DFT results

AgInMoO5 (C2/c) by r2SCAN meta-GGA -> pressure coefficient of the band gap dE_g/dP -131 meV/GPa, theoretical hydrostatic deformation potential of the gap (dE_g/dlnV) 3.67 eV, theoretical volume deformation potential of the minimum direct band gap 4.25 eV, bulk modulus −V(∂P/∂V) 27.9 GPa
Ba2Ag4ZnIn3 (P-4m2) by r2SCAN meta-GGA -> C_abs/V of a small sphere in water (400–700 nm) 31 μm²/μm³, C_abs/V of a small sphere in water (700–1350 nm) 4.5 μm²/μm³
Na2PdO2 (Immm) by r2SCAN shifted to the HSE06 gap -> photon energy hν at the 1 per micron onset of direct absorption 3.81 eV, theoretical absorption onset relative to the band gap 0.70 eV, photon energy hν at the 10 per micron onset of direct absorption 3.87 eV, absorption coefficient at 589 nm from direct transitions 0.00 per μm, ideal solar cell efficiency η (thickness L = 0.5 μm, direct absorption) 0.2 %
TiPdGe (Pnma) by r2SCAN meta-GGA -> resistivity × MFP, worst axis 198 ×10⁻¹⁶ Ω m²